When an ultrathin sheet of VSn$_{2}$S$_{6}$ (vanadium tin sulfide) (strained -1% along both in-plane axes) is calculated with GGA-PBEsol, the WF is 5.97 eV. We ran GGA-PBEsol on an ultrathin sheet of WCSe (strained +1.5% along both in-plane axes) and found that its WF is 4.16 eV. We ran r²SCAN on a sheet of TaWSe4 (+2.4% uniaxial strain along a shortest lattice vector) and found that its WF is 5.46 eV. When a sheet of MoReS4 is calculated with DFT-LDA, the WF is 4.71 eV. We ran r2SCAN+SOC on an ultrathin sheet of MgSiSe$_{3}$ (remark: doubtful) and found that its WF is 6.54 eV. We ran DFT-LDA on an ultrathin sheet of GeBi$_{2}$Te$_{4}$ (strained +6% along both in-plane axes) (remark: doubtful) and found that its WF is 5.79 eV. When an ultrathin sheet of HfReS$_{2}$Se$_{2}$ is calculated with r²SCAN (remark: doubtful), the WF is 5.87 eV. When an ultrathin sheet of FeSe (iron selenide) is calculated with HSE (remark: doubtful: this k-mesh is coarse for a metal), the WF is 4.53 eV. We ran GGA-PBE on an ultrathin sheet of TiSnSe$_{4}$ (titanium tin selenide) and found that its WF is 5.63 eV. When a nanosheet of ordered Zr0.5Ti0.5PCl (+0.5% biaxial strain in its plane) is calculated with GGA-PBEsol (remark: doubtful), the WF is 5.53 eV. When an ultrathin sheet of TiCl$_{2}$ (titanium chloride) (in the TiS$_{2}$ lattice) is calculated with r²SCAN, the WF is 3.92 eV. We ran GGA-PBE on an ultrathin sheet of VCrCl$_{6}$ (vanadium chromium chloride) and found that its WF is 5.81 eV. When an ultrathin sheet of NiSe (nickel selenide) is calculated with GGA-PBE, the WF is 4.55 eV. When an ultrathin sheet of VHfS$_{2}$Se$_{2}$ is calculated with DFT-LDA, the WF is 5.78 eV. We ran GGA-PBEsol on a sheet of MoZrS4 (on the lattice of HfZrS4) and found that its WF is 5.65 eV. We ran HSE on an ultrathin sheet of Ga$_{2}$SeTe$_{2}$ (in the Sc$_{2}$SeTe$_{2}$ lattice) (remark: doubtful: this k-mesh is coarse for a metal) and found that its WF is 5.42 eV. We ran GGA-PBE on an ultrathin sheet of TaNbS$_{2}$Se$_{2}$ (uniaxial strain ε$_{xx}$ = -1%, x ∥ shortest lattice vector) and found that its WF is 4.97 eV. We ran vdW-DF-C09 on an ultrathin sheet of LuLaTe$_{6}$ (lutetium lanthanum telluride) (strained +0.75% along both in-plane axes) and found that its WF is 5.25 eV. When an ultrathin sheet of VWS2Te2 (-1.5% biaxial strain in its plane) is calculated with GGA-PBE (remark: doubtful), the WF is 4.54 eV. When an ultrathin sheet of HfZrSn$_{2}$Se$_{8}$ (hafnium zirconium tin selenide) (uniaxial strain ε$_{xx}$ = -2.4%, x ∥ shortest lattice vector) is calculated with GGA-PBEsol, the WF is 5.76 eV. When an ultrathin sheet of HfVSe$_{2}$Te$_{2}$ is calculated with GGA-PBE (remark: doubtful), the WF is 5.17 eV. When an ultrathin sheet of NbCoTe$_{2}$ (niobium cobalt telluride) (strained +1% along both in-plane axes) is calculated with r²SCAN, the WF is 4.63 eV. When a sheet of Ta3SnS8 is calculated with GGA-PBEsol, the WF is 5.24 eV. When an ultrathin sheet of WMoTe$_{2}$S$_{2}$ (strained +4.8% along both in-plane axes) is calculated with GGA-PBE, the WF is 5.02 eV. We ran DFT-LDA on an ultrathin sheet of Sb (strained +2% along both in-plane axes) and found that its WF is 4.11 eV. We ran r2SCAN+D3(BJ) on an ultrathin sheet of Ge$_{2}$P$_{2}$Te (strained -2.4% along both in-plane axes) and found that its WF is 5.00 eV. We ran r²SCAN on a nanosheet of ordered MoS0.25Se0.25Te1.5 (+3% biaxial strain in its plane) (remark: doubtful) and found that its WF is 4.97 eV. When an ultrathin sheet of WNbTe4 (+1.5% biaxial strain in its plane) is calculated with r²SCAN, the WF is 5.07 eV. When an ultrathin sheet of ZrTiSe$_{4}$ (zirconium titanium selenide) is calculated with GGA-PBEsol, the WF is 5.37 eV. When an ultrathin sheet of Ta$_{2}$Se$_{3}$S is calculated with MS2 (remark: doubtful), the WF is 5.68 eV. We ran r²SCAN on an ultrathin sheet of HfMoS$_{4}$ (hafnium molybdenum sulfide) (remark: doubtful) and found that its WF is 5.85 eV. We ran r²SCAN on an ultrathin sheet of NbLuS6 (+1.5% uniaxial strain in its plane, at right angles to a shortest lattice vector) and found that its WF is 6.11 eV.